Calculated properties

## non-crystalline In-Ga oxide of metal composition In:Ga = 1:2, O atom (bonded to 3 Ga; 3.17 Å from the defect) at an O vacancy holding one H (charge -1; as H on metal; the missing O was bonded to 1 In and 3 Ga; nearest metals In at 2.0 Å, Ga at 2.1 Å, Ga at 2.2 Å, Ga at 2.4 Å and Ga at 3.2 Å)
r2SCAN meta-GGA results
remark: such values missed their lab check; a learned potential made the glass; metals trap two of the electrons, and in HSE06 such forms are almost never as stable as charge +1
oxygen-17 quadrupolar coupling C_Q: 4.29 MHz
EFG tensor asymmetry: 0.10

## InGaZnO<sub>4</sub> (amorphous, low density, 5.53 g/cm³), O atom (bonded to 1 In, 1 Ga and 1 Zn at 1.85 to 2.04 Å), sample 5, generated by quenching, no defect introduced
r2SCAN meta-GGA results
remark: such values missed their lab check; a learned potential made the glass; the sign means little, as η is near 1
oxygen-17 quadrupolar coupling C_Q: 4.50 MHz
EFG tensor asymmetry: 0.98

## a-InGaZnO (In:Ga:Zn = 3:2:1), O atom (bonded to 1 In and 2 Ga; 2.85 Å from the defect) at an O vacancy (charge +2; the missing O was bonded to 2 In and 2 Ga; nearest metals In at 2.2 Å, Ga at 2.2 Å, Ga at 2.3 Å, In at 2.4 Å and In at 3.0 Å)
r2SCAN meta-GGA results
remark: such values missed their lab check; a learned potential made the glass; includes a lasting rearrangement of the glass
oxygen-17 quadrupolar coupling C_Q: 4.41 MHz
EFG tensor asymmetry: 0.86

## amorphous In-Ga oxide (In:Ga = 3:1), O atom (bonded to 2 In and 1 Ga; 3.96 Å from the defect) at an O vacancy (charge +2; the missing O was bonded to 3 In; nearest metals In at 2.3 Å, In at 2.4 Å, In at 2.5 Å, In at 2.8 Å and Ga at 3.7 Å)
r2SCAN meta-GGA results
remark: such values missed their lab check; a learned potential made the glass
oxygen-17 quadrupolar coupling C_Q: 4.06 MHz
EFG tensor asymmetry: 0.23

## a-InGaZnO (In:Ga:Zn = 1:1:2), O atom (bonded to 2 In and 1 Zn; 3.69 Å from the defect) at an O vacancy holding one H (charge -1; as H on metal; the missing O was bonded to 2 In and 2 Zn; nearest metals In at 1.7 Å, Zn at 1.9 Å, Zn at 2.0 Å, Zn at 2.6 Å and Zn at 3.3 Å)
LAK on r2SCAN geometries results
remark: such values missed their lab check; a learned potential made the glass; it may ionize in a larger cell; metals trap two of the electrons, and in HSE06 such forms are almost never as stable as charge +1; includes a lasting rearrangement of the glass; the sign means little, as η is near 1
oxygen-17 quadrupolar coupling C_Q: 2.69 MHz

## non-crystalline In-Ga oxide of metal composition In:Ga = 1:5, O atom (bonded to 3 Ga; 2.44 Å from the defect) at an O vacancy holding one H (charge +1; as H on metal; the missing O was bonded to 3 Ga; nearest metals Ga at 2.0 Å, Ga at 2.2 Å, Ga at 2.7 Å, Ga at 3.0 Å and Ga at 3.3 Å)
HSE06 on r2SCAN geometries results
remark: such values missed their lab check; a learned potential made the glass; includes a lasting rearrangement of the glass
oxygen-17 quadrupolar coupling C_Q: 5.47 MHz

## amorphous In-Ga-Zn oxide (In:Ga:Zn = 1:4:1), O atom (bonded to 3 Ga at 1.83 to 2.16 Å), defect-free, quenched sample 1
r2SCAN with semicore states results
remark: such values missed their lab check; a learned potential made the glass
oxygen-17 quadrupolar coupling C_Q: -4.55 MHz

## amorphous Ga-Zn oxide (Ga:Zn = 1:5), O atom (bonded to 5 Zn; 3.12 Å from the defect) at interstitial H (charge +1; as a hydroxyl; nearest metals Zn at 2.4 Å, Zn at 2.5 Å, Zn at 2.5 Å, Zn at 2.6 Å and Zn at 2.6 Å)
HSE06 on r2SCAN geometries results
remark: such values missed their lab check; a learned potential made the glass
oxygen-17 quadrupolar coupling C_Q: -2.12 MHz

## a-InGaZnO (In:Ga:Zn = 4:2:3), O atom (bonded to 1 Ga and 3 Zn; 3.11 Å from the defect) at an O vacancy holding one H (charge +1; as H on metal; the missing O was bonded to 1 In, 1 Ga and 2 Zn; nearest metals Zn at 1.9 Å, Zn at 2.0 Å, Ga at 2.9 Å, Ga at 3.0 Å and In at 3.7 Å)
HSE06 on r2SCAN geometries results
remark: such values missed their lab check; a learned potential made the glass; includes a lasting rearrangement of the glass
oxygen-17 quadrupolar coupling C_Q: 5.11 MHz

## a-InGaZnO (In:Ga:Zn = 2:2:1), O atom (bonded to 2 In and 2 Zn; 3.11 Å from the defect) at interstitial H (charge -1; as a hydroxyl; nearest metals Ga at 2.4 Å, Zn at 2.6 Å, Zn at 2.6 Å, In at 2.8 Å and Ga at 2.9 Å)
LAK on r2SCAN geometries results
remark: such values missed their lab check; a learned potential made the glass; it may ionize in a larger cell; metals trap two of the electrons, and in HSE06 such forms are almost never as stable as charge +1; the sign means little, as η is near 1
oxygen-17 quadrupolar coupling C_Q: -1.56 MHz

## a-InGaZnO (In:Ga:Zn = 1:3:2), O atom (bonded to 3 Ga; 2.71 Å from the defect) at an O vacancy holding two H (charge +2; as one H on metal and a hydroxyl; the missing O was bonded to 2 Ga and 1 Zn; nearest metals Ga at 1.9 Å, Ga at 2.0 Å, Zn at 2.9 Å, Ga at 3.3 Å and Ga at 3.3 Å)
LAK on r2SCAN geometries results
remark: such values missed their lab check; a learned potential made the glass
oxygen-17 quadrupolar coupling C_Q: 5.75 MHz

## a-InGaZnO (In:Ga:Zn = 2:1:1), O atom (bonded to 2 In and 1 Ga; 2.40 Å from the defect) at interstitial H (charge +1; as a hydroxyl; nearest metals Zn at 2.5 Å, In at 2.7 Å, In at 2.8 Å, In at 3.2 Å and In at 3.2 Å)
LAK on r2SCAN geometries results
remark: such values missed their lab check; a learned potential made the glass
oxygen-17 quadrupolar coupling C_Q: 3.66 MHz

## In<sub>2</sub>O<sub>3</sub> (amorphous), O atom (bonded to 4 In; to 3 In without the defect; 2.96 Å from the defect) at an O vacancy (charge +2; the missing O was bonded to 4 In; nearest metals In at 2.1 Å, In at 2.2 Å, In at 2.3 Å, In at 2.7 Å and In at 3.5 Å)
HSE06 on r2SCAN geometries results
remark: such values missed their lab check; a learned potential made the glass; the structure isn't a minimum in HSE06; includes a lasting rearrangement of the glass
oxygen-17 quadrupolar coupling C_Q: 3.41 MHz

## a-InGaZnO (In:Ga:Zn = 5:1:3), O atom (bonded to 2 In and 2 Zn at 2.04 to 2.17 Å), sample 2, generated by quenching, no defect introduced
r2SCAN meta-GGA results
remark: such values missed their lab check; a learned potential made the glass
oxygen-17 quadrupolar coupling C_Q: 2.52 MHz
EFG tensor asymmetry: 0.53

## non-crystalline In-Ga oxide of metal composition In:Ga = 1:1, O atom (bonded to 2 In and 1 Ga; 3.60 Å from the defect) at an O vacancy (charge +2; the missing O was bonded to 1 In and 2 Ga; nearest metals Ga at 2.3 Å, Ga at 2.3 Å, Ga at 2.6 Å, Ga at 2.8 Å and In at 3.1 Å)
LAK on r2SCAN geometries results
remark: such values missed their lab check; a learned potential made the glass
oxygen-17 quadrupolar coupling C_Q: 5.54 MHz

## amorphous In-Ga-Zn oxide (In:Ga:Zn = 1:2:1), O atom (bonded to 1 In, 1 Ga and 2 Zn; 3.18 Å from the defect) at interstitial H (charge -1; as a hydroxyl; nearest metals Ga at 2.4 Å, Zn at 2.5 Å, Zn at 2.5 Å, In at 2.6 Å and Ga at 2.8 Å)
LAK on r2SCAN geometries results
remark: such values missed their lab check; a learned potential made the glass; metals trap two of the electrons, and in HSE06 such forms are almost never as stable as charge +1
oxygen-17 quadrupolar coupling C_Q: -1.56 MHz